DFT results

At the DFT (r2SCAN) level, an In atom (with a share of the trapped electrons; neighbours O at 2.15, 2.21, 2.22 and 2.33 Å; nearest metal Ga at 2.58 Å; 1.54 Å from the defect) at an O vacancy with one H 3.6 Å away (charge -1; as H on metal; the missing O was bonded to 1 In and 2 Ga; the metals nearest to the vacant site are In at 1.5 Å, Ga at 1.7 Å, In at 2.5 Å, Ga at 3.0 Å and Ga at 3.3 Å) in amorphous In-Ga-O with In:Ga = 1:2 (remark: not checked against measurements; a learned potential made the glass; metals trap two of the electrons, and in HSE06 such forms are almost never as stable as charge +1; without the cell's charged background, about 0.2 eV higher per unit of positive charge; with the core hole its sign may differ) shows an initial-state In 1s binding-energy shift (relative to its element's mean in the defect-free film) of 0.13 eV and an initial-state In 1s binding-energy shift (relative to the same atom without the defect) of -0.06 eV. At the DFT (r2SCAN) level, an In atom (bonded to 6 O; 2.64 Å from the defect) at an O vacancy (charge +2; the missing O was bonded to 2 In, 1 Ga and 1 Zn; nearest metals In at 2.3 Å, In at 2.6 Å, Zn at 2.7 Å, Ga at 2.7 Å and In at 3.4 Å) in amorphous oxide with a metal composition of In:Ga:Zn = 2:3:1 (remark: not checked against measurements; a learned potential made the glass; without the cell's charged background, about 0.2 eV higher per unit of positive charge; with the core hole its sign may differ) shows an initial-state In 1s binding-energy shift (relative to its element's mean in the defect-free film) of 0.68 eV and an initial-state In 1s binding-energy shift (relative to the same atom without the defect) of 0.01 eV.